Calculated properties

Within PBEsol, Cs1 Hg2 In1 Te4 (space group I222, orthorhombic) is found to have a ΔHf of -0.40 eV atom⁻¹.
Within MS-B86bl, In1 Ir2 Y1 (space group P6_3/mmc, hexagonal) (+1.5% axial strain in the [1-100] direction) (remark: doubtful: the average over energy may be far from the value at the Fermi level itself, and can even change the other way) is found to have an electronic DOS in a window of about ±0.2 eV centered on the Fermi energy of 1.003 states/eV per atom.
Ga2 In1 Pt8 Ti2 Zn3 (space group I4/mmm, tetragonal) was studied in r2SCAN, where its theoretical density equals 14.49 g/cm3, its average nearest-neighbor distance equals 2.731 angstrom, its a equals 5.657 angstrom, its c equals 15.09 angstrom and its average distance from the Pt site to its 14 nearest neighbors equals 2.918 angstrom.
Within PBEsol, Au1 Cu3 Pd1 (space group C2/c, monoclinic) (applied [010]–[100] shear of +4.5%) is found to have an electronic DOS in a window of about ±0.2 eV centered on the Fermi energy of 0.311 states/eV per atom, a total energy per atom referenced to zero strain of 6.132 meV/atom and a shear component of the stress tensor of 3.297 GPa.